Simulation summary

Task: estimate the DFT (PBEsol) result for an iridium dopant on a cobalt site (Ir$_\text{Co}$) in rhombohedral Hf$_2$MnCo$_3$ in R-3m, #166 (substituted fraction x = 1/12).
Answer: substitution energy E$_{sub}$ -0.77 eV

Task: estimate the hybrid DFT (HSE06) result for a (0001) film of EuHg3 (about 8 Å thick, with Cd for the outermost Eu).
Answer: total magnetic moment per atom 0.68 Bohr magnetons per atom

Task: estimate the rev-vdW-DF2 result for the (110) surface of MnCoPtGa in F-43m (8.4 Å film).
Answer: calculated E$_g$ 0.00 eV

Task: estimate the DFT (r2SCAN) result for the (010) monoclinic MnBSi surface in P2$_1$/m, #11 (slab thickness = 7.1 Å) (remark: doubtful).
Answer: γ$_{surf}$ 2.18 J/m²

Task: estimate the revM11 result for a platinum dopant on a chromium site (Pt$_\text{Cr}$) in monoclinic KCrO$_2$ (potassium chromite) in C2/m, #12 (substituted fraction x = 1/8).
Answer: calculated largest eigenvalue gap in the neighborhood of the Fermi level 8.231 eV, calculated occupied-unoccupied gap 8.231 eV and maximum spin magnetic moment on a single atom 2.954 μ_B

Task: estimate the DFT (r2SCAN) result for Sr2Ag2ZrS5 in C2/m.
Answer: electron effective mass 0.50 m_0

Task: estimate the DFT (LDA) result for In substituting for Sn (site 2 of 3) in Sn3Ge11 in R3m (1 in 9).
Answer: electronic density of states near the Fermi level (within about 0.4 eV) 0.113 states/eV per atom

Q: What does DFT (r2SCAN) give for Pd9CuIn2 in P4/mmm?
A: The electronic density of states near the Fermi level (within about 0.4 eV) is 0.773 states/eV per atom.